Computed values

## PrAl2Si2 (space group P-3m1)
r2SCAN results
lightness (L*): 73
a* value: 0.00
b* coordinate in CIELAB colour space: -4
C* value in CIELAB color space: 4

## orthorhombic YAuGa$_2$ (space group Cmcm, No. 63)
r2SCAN results
calculated band gap in the presence of spin-orbit coupling: 0.00 eV

## orthorhombic Ni$_8$AlP$_2$ (space group Immm, No. 71)
r2SCAN results
E$_{form}$: -0.42 eV per atom

## triclinic Tl$_2$PbCuF$_6$ (space group P$\bar{1}$, No. 2)
r²SCAN+U results
E$_{form}$: -2.08 eV per atom

## monoclinic K$_2$AgMnCl$_6$ (space group C2/m, No. 12)
HSE06 results
calculated energy gap for one spin direction: 4.94 eV

## monoclinic SrCoSeO$_6$ (space group C2, No. 5)
r²SCAN+U results
mean atoms-in-molecules (AIM) charge on Sr: 1.72 e
mean atoms-in-molecules (AIM) charge on Co: 1.69 e
mean atoms-in-molecules (AIM) charge on Se: 2.91 e
mean atoms-in-molecules (AIM) charge on O: -1.05 e

## tetragonal Ag$_6$InSb (space group P4/mmm, No. 123)
r2SCAN results
E$_{form}$: 0.00 eV per atom

## monoclinic Sr$_2$Ir$_2$Ge (space group C2/c, No. 15)
r2SCAN results
strontium electric field gradient (V$_{zz}$): 11.7 ×10²¹ V/m²
η of the EFG at Sr: 0.78
magnitude of e²qQ/h at the Sr site: 86.1 MHz
highest-frequency Sr NQR line: 13.6 MHz
germanium electric field gradient (V$_{zz}$): -10.3 ×10²¹ V/m²
η of the EFG at Ge: 0.39

## tetragonal Ti$_2$Mn$_2$CoIrGe$_2$ (space group P$\bar{4}$m2, No. 115)
r2SCAN results
shortest Co–Ge distance: 2.51 Å
shortest Mn–Ge distance: 2.51 Å
shortest Ti–Mn distance: 2.52 Å
shortest Ti–Ir distance: 2.56 Å

## monoclinic Y$_2$NiSn$_2$ (space group C2/m, No. 12)
r2SCAN results
V/N: 23.2 Å^3/atom

## monoclinic La$_4$GeAs$_2$Se (space group P2/m, No. 10)
r²SCAN+rVV10 results
plasma frequency ω$_p$: 1.54 eV
rms electron group velocity at E$_F$: 4.65 ×10⁵ m/s
bulk resistivity × electron mean free path: 100 ×10⁻¹⁶ Ω m²
ω$_p$,min: 1.31 eV
maximum plasma frequency: 1.71 eV
figure of merit ρλ along the optimal transport axis: 78.2 ×10⁻¹⁶ Ω m²

## La2GaAl (space group P21/m)
r2SCAN results
E$_{form}$: -0.56 eV per atom

## monoclinic C$_2$H$_7$BaO$_8$P (space group P2$_1$/c, No. 14)
r2SCAN results
r²SCAN bandgap excluding SOC: 5.59 eV

## tetragonal Mg$_8$Bi (space group I4/mmm, No. 139)
r2SCAN results
mean atoms-in-molecules (AIM) charge on Mg: 0.32 e
mean atoms-in-molecules (AIM) charge on Bi: -2.54 e

## Na2CaNpCl8 (space group P2/m)
r²SCAN+U results
shortest Np–Cl distance: 2.60 Å
shortest Ca–Cl distance: 2.62 Å
shortest Na–Cl distance: 2.68 Å

## Ca2NiPt4Ge3 (space group P-4m2)
HSE06 results
calculated electronic band gap: 0.00 eV